Calculated properties

Q: What does r2SCAN meta-GGA give for a silicon vacancy near the interface of SiO2 with the (001) surface of relaxed Si0.75Ge0.25 (d_int = 3.8 Å in Si0.75Ge0.25 (interface #1), 1NN shell: 1 Ge, 3 Si) (remark: one site in one model; shallow levels aren't counted; includes a wider rearrangement of the stack; the defect moves or rebonds away from this site)?
A: The charge state with the lowest formation energy at every Fermi level in the Si0.75Ge0.25 gap is 0.00 e.